1. alpha-aluminum oxide, Pt substitutional on Al (Pt$_\text{Al}$), charge 0, spin 1/2, about C1 symmetry, nucleus: O with 4 Al at 1.82 to 2.01 Å, 4.26 Å from the atom with the most spin: DD-PBE0 on HSE06 geometries isotropic ¹⁷O hyperfine coupling a -5.26 MHz, axial ¹⁷O hyperfine coupling b (A∥ = a + 2b) -1.08 MHz, net spin on the atom (in its Voronoi cell) 0.006 electrons
2. amorphous phase of In-Ga-Zn-O with 3:1:1 cation stoichiometry, O atom (bonded to 2 In and 2 Zn; to 2 In and 1 Zn without the defect; 2.71 Å from the defect) at interstitial H (charge -1; as a hydroxyl; nearest metals Zn at 2.4 Å, In at 2.6 Å, Ga at 2.6 Å, In at 2.7 Å and In at 2.9 Å): HSE06 on r2SCAN geometries (remark: such values missed their lab check; a learned potential made the glass; metals trap two of the electrons, and in HSE06 such forms are almost never as stable as charge +1; includes a lasting rearrangement of the glass) quadrupole coupling C_Q of ¹⁷O -2.29 MHz
3. Si(100)-2×1 saturated with one NH$_2$ and one H per dimer (NH$_2$ groups aligned on one side of the row), band of the wag of NH2 bonded to Si (2 modes per cell) at the reacting site after the step N-H* + HfCl4 → N-HfCl3* + HCl, 1.2 nm² cell: DFT (PBEsol) (remark: not checked against measurements; the product may have lower forms) infrared intensity (per cell, field normal to the surface) 39 km/mol
4. hydroxylated monoclinic HfO2(001), with 7.6 bridging OH per nm², C atom (in C9H17N2Zr; bonded to H, 2 C and Zr; one of 5 alike) of the adsorbed product of the step O-H* + ZrCp(NMe2)3 → O-Zr(C5H5)(NMe2)2* + HNMe2, coverage 0.95 per nm²: r2SCAN on r2SCAN+rVV10 geometries (remark: the product may have lower forms) Bader charge of C (ground state) -0.08 e, Bader charge of C (with the core hole, counting its charge) -1.28 e, adsorbate's gain of Bader electrons with the core hole (which overstates the charge transfer) 0.19, range of the initial-state C 1s shifts over the like atoms (highest less lowest) 0.11 eV
5. formation of Rh(GeH₂Cl)Cl₂ from RhCl₃ and GeH₂ via gas-phase insertion: transition-state theory with Eckart tunneling on ωB97M-V//ωB97X-D3(BJ) (remark: this method missed its lab check on rates; in ωB97M-V at 300 °C it's limited by collisions, so only an upper bound; a ground state's spin is unsure; needs a change of spin, so may be far slower; overstated, as the saddle lies below the reactants; may be far slower at low pressure) log10 of the rate constant in cm³ molecule⁻¹ s⁻¹ (100 °C, singlet path, high-pressure limit) -9.5, log10 of the rate constant in cm³ molecule⁻¹ s⁻¹ (200 °C, singlet path, high-pressure limit) -9.5, log10 of the rate constant in cm³ molecule⁻¹ s⁻¹ (300 °C, singlet path, high-pressure limit) -9.4, log10 of the rate constant in cm³ molecule⁻¹ s⁻¹ (400 °C, singlet path, high-pressure limit) -9.4
6. amorphous phase of In-Ga-Zn-O with 4:1:1 cation stoichiometry, O atom (bonded to 4 In at 2.10 to 2.17 Å), defect-free, quenched sample 5: r2SCAN with semicore states (remark: such values missed their lab check; a learned potential made the glass) quadrupole coupling C_Q of ¹⁷O 1.50 MHz
7. aqueous process that converts HCl + In(OH)$_2$(OInCl$_2$(H$_2$O))(H$_2$O) to InCl$_3$(H$_2$O) + In(OH)$_3$(H$_2$O), undissociated molecules at 1 mol/L in pure water, no explicit solvent: DLPNO-CCSD(T)/CBS//B3LYP-D4 plus ωB97M-V/SMD solvation (remark: checked against only a few measurements) Gibbs energy of reaction at 25 °C -39.8 kJ/mol
8. a-ZrO$_2$-coated a-Al$_2$O$_3$, O atom (bonded to 3 Zr at 2.00 to 2.14 Å; 2.8 Å from the defect's centre; 4.2 Å into the amorphous ZrO2 from the interface) at an O vacancy (charge 0; 5.6 Å into the amorphous ZrO2 from the interface) in a stack: hybrid DFT (HSE06) (remark: one small model of the interface) intrinsic-atomic-orbital (IAO) charge of O (ground state) -0.74 e
9. a free-standing (10-10) film of 4 cation layers cut from hexagonal (P-3m1) La2O3, indexed on a 3.9 × 3.9 × 6.1 Å cell, 2×1 cell, with 2 H2O taken up on each face per 48 Å² cell: PBEsol on r2SCAN+rVV10 geometries (remark: the same calculation in r2SCAN+rVV10 missed its lab check; the bare film is only metastable) energy change from the bare film (per H2O taken up, negative if favorable) -2.030 eV
10. indium zinc oxide (amorphous, 2 In per 1 Zn), O atom (bonded to 3 In and 1 Zn; 2.91 Å from the defect) at interstitial H (charge -1; as H on metal; nearest metals In at 1.9 Å, In at 2.0 Å, Zn at 2.9 Å, In at 3.1 Å and In at 3.1 Å): DFT (r2SCAN) (remark: not checked against measurements; a learned potential made the glass; usually not the lowest form at this charge; without the cell's charged background, about 0.2 eV higher per unit of positive charge; with the core hole its sign may differ) initial-state O 1s binding-energy shift (relative to its element's mean in the defect-free film) -0.17 eV, initial-state O 1s binding-energy shift (relative to the same atom without the defect) -0.08 eV
11. amorphous In-Zn oxide (In:Zn = 1:3), In atom (bonded to 6 O at 2.13 to 2.27 Å), defect-free, quenched sample 6: LAK on r2SCAN geometries (remark: such values missed their lab check, which had only other elements; a learned potential made the glass) quadrupole coupling C_Q of ¹¹⁵In -126 MHz
12. rutile tin dioxide (space group P4$_2$/mnm), S substitutional on O (S$_\text{O}$), net spin 1 μB at charge +1 and 0 μB at charge 0: DD-r2SCAN (remark: one charge is never the lowest (negative U); such values missed their lab check) vertical emission energy if radiative (electron capture at charge +1) 1.44 eV, vertical photoionization energy (electron release from charge 0) 3.23 eV, vertical emission energy if radiative (hole capture at charge 0) 0.76 eV, vertical photoionization energy (hole release from charge +1) 2.54 eV